Calculations on WMnLaO₆ (Cc, monoclinic) with PBE+U yield a max. atomic spin moment m_s of 3.850 μ_B.

Calculations on B2 ZnO with LDA yield a density of states within about 0.2 eV of the Fermi energy of 0.255 states/eV per atom and an average Fermi velocity of 1.513 10⁵ m/s.

With GW (G0W0@PBEsol), we obtain for C₃₈H₂₂ (P2₁/c, monoclinic) (under 2 GPa pressure) a calculated electronic band gap of 2.39 eV.

Calculations on Sr2AgSb (Fm-3m) with WC yield a bulk modulus B_0 of 39 GPa.

Calculations on C₂₀H₁₀N₂ (P-1, triclinic) (under 6 GPa pressure) with rVV10 (remark: doubtful: the cell isn't fully relaxed) yield a lowest optical phonon frequency at Γ (imaginary shown as negative) of 65.95 cm^-1.

With MACE-MPA-0 (machine-learned potential), we obtain for HfMgO₃ (R-3, rhombohedral) a polycrystalline shear modulus in the Voigt-Reuss-Hill approximation of 73.58 GPa, an E_Hill of 188.5 GPa, an elastic modulus C11 of 276.0 GPa, an elastic modulus C12 of 114.5 GPa, an elastic modulus C13 of 76.87 GPa and an elastic modulus C33 of 218.6 GPa.

Calculations on Nb5W4Cr (P4/mmm) with PBEsol yield a density of states within about 0.2 eV of the Fermi energy of 0.717 states/eV per atom.

With PBEsol, we obtain for Pb₆Se₅Te (P-3m1, trigonal) (remark: doubtful: the gap is so narrow that the bands may be inverted) a direction-averaged hole mass m_h (harmonic mean) of 0.100 m0.

Calculations on Ag2PbMo2O8 (R-3m) with OFR2 yield a direction-averaged hole mass m_h (harmonic mean) of 0.823 m0.

With PBEsol+D3, we obtain for Rb2In2PbSn (P4mm) (remark: doubtful) a density of states within about 0.2 eV of the Fermi energy of 0.223 states/eV per atom.

Calculations on Au₂Pd₄PtIr (I4/mmm, tetragonal) with PET-OMat-S (machine-learned potential) yield an enthalpy of formation of 0.01 eV atom⁻¹.

Calculations on CoCaSr₂S₆ (P2₁/c, monoclinic) (non-spin-polarized) with HSE06 yield a calculated electronic band gap of 0.00 eV.